Computed values

monoclinic As<sub>2</sub>Se<sub>3</sub>, substitutional Cu impurity at the As site (Cu<sub>As</sub>), 4e site, 3-fold Se coordination, ⟨d⟩ = 2.43 Å by r²SCAN+rVV10 → distance from the Cu atom to its nearest neighbour, Se (charge +2) 2.36 Å, displacement of the Cu atom from the lattice site (charge +2) 1.98 Å, distance from the Cu atom to its nearest neighbour, Se (charge 0) 2.26 Å, displacement of the Cu atom from the lattice site (charge 0) 0.94 Å, distance from the Cu atom to its nearest neighbour, Se (charge -1) 2.30 Å, displacement of the Cu atom from the lattice site (charge -1) 0.92 Å